Simulation summary

Task: estimate the HSE06 result for tetragonal Bi1 O6 Pb1 Y1 Zr1 (P4bm, No. 100).
Answer: calculated lowest direct bandgap 2.60 eV

Q: What does r2SCAN give for monoclinic ordered Cs0.5Rb0.5Bi (P21, No. 4)?
A: The mass per unit volume is 5.32 g cm⁻³, the energy above the convex hull of competing phases is 4 meV atom⁻¹ and the cohesive energy (E_coh) is 2.01 eV atom⁻¹.

Q: What does PBE0 give for double perovskite strontium aluminum tantalate?
A: The atomic volume is 11.8 Å^3/atom.

Q: What does r2SCAN give for rhombohedral thallium indium sulfide (R-3m, No. 166)?
A: The mass per unit volume is 6.56 g cm⁻³, the energy above the convex hull of competing phases is -18 meV atom⁻¹ and the cohesive energy (E_coh) is 3.30 eV atom⁻¹.